DFT results

* amorphous Al2O3 surface with an OH density of 7.2 nm⁻², reaction [C5H7O2]* + Ru(EtCp)2 → EtCp* + [C5H7O2]Ru(EtCp)* (Ru(EtCp)2 = bis(ethylcyclopentadienyl)ruthenium) at a full inhibitor layer of acetylacetone (enol) (bound by Hacac + OH* → C5H7O2* + H2O; 3.6 per nm²), surface cell area 1.11 nm²: optB88-vdW//r2SCAN+rVV10 (remark: not checked against measurements; a surface atom is drawn up, over an unknown barrier; from a constrained structure, not a true saddle; one patch of a glass that a learned potential made; the slab has a lower form) E_TS relative to the separated reactants 3.08 eV
* bare Ru(0001), reaction Ru(tmm)(CO)3 → Ru(tmm)(CO)2* + CO* (Ru(tmm)(CO)3 = tricarbonyl(trimethylenemethane)ruthenium) at a full inhibitor layer of 1-hexyne (bound by BuCCH → C6H9* + ½ H2; 6.3 per nm²), less one molecule per cell,, 1.57 nm² cell: optB88-vdW//r2SCAN+rVV10 (remark: not checked against measurements; other bonds change too; the top may be a constrained point on the way into the layer) E_TS relative to the separated reactants 3.39 eV, TS energy on the inhibited surface relative to that on the uninhibited surface, each at its best site 6.54 eV